Calculations on Ag<sub>7</sub>Au<sub>3</sub>Sb [P3m1] with r²SCAN yield a Fermi-level density of states of 0.29 per eV per atom.
With r²SCAN, we obtain for Pt14CuGe [Cmmm] a Fermi-level density of states of 0.86 per eV per atom.
With r²SCAN, we obtain for GaSi<sub>3</sub>Y<sub>3</sub> [Imm2] a Fermi-level density of states of 0.36 per eV per atom.
With r²SCAN, we obtain for Fe<sub>2</sub>Ge<sub>2</sub>Th [I4/mmm] a Fermi-level density of states of 0.36 per eV per atom.